At the DFT (r2SCAN) level, Y4SnC2Bi (P-6m2, No. 187) shows a density of states within about 0.2 eV of the Fermi energy of 0.332 states/eV per atom. According to DFT-PBEsol, Fe2RhAu (I4/mmm) has a density of states within about 0.2 eV of the Fermi energy of 0.683 states/eV per atom, a Fermi velocity averaged over the Fermi surface of 4.011 10⁵ m/s, a spin polarisation near the Fermi level of -38.20 % and a max. atomic spin moment ms of 2.836 Bohr magnetons.